First-principles data

[TASK] rhombohedral BiFeO3 (space group R3c), Au substituting for Fe, 1 in 8: net μ_spin per cell = 3 μB, largest atomic spin magnetic moment = 4.126 μB